Simulation summary

Within HISS, B on C's site next to a vacancy of Si in 4H-SiC (P63mc) (on the hexagonal site of C and the hexagonal site of Si, net spin 0 μB at charge +1 and 1 μB at charge 0) (remark: one charge is never the lowest (negative U); the same atoms are lower as another defect; the spin is unsure; it has rearranged away from the named sites; the carrier changes its orbital on the way; such barriers missed their lab check, and real ones can be far lower) is found to have a Marcus electron-capture barrier, q = +1 of 0.11 eV and a Marcus barrier height for hole trapping at the defect with charge 0 of 1.59 eV.